Calculated properties

formula	symmetry	system	theory	density of states within about 0.2 eV of the Fermi level [states/eV per atom]
monoclinic ordered Hf0.5Ti0.5Si	P21/m, monoclinic	-	DFT (PBEsol)	0.289
Hf	-	(10-10)-cut slab, about 11 Å thick	DFT (r2SCAN)	1.231